First-principles data

| Formula | Symmetry | Method | Mean distance from Sb to its 5 nearest neighbours [Å] | Mean distance from In to its 5 nearest neighbours [Å] |
|---|---|---|---|---|
| monoclinic InCd₂SbS₄Br₂ | Cm | PBE | 2.737 | 2.671 |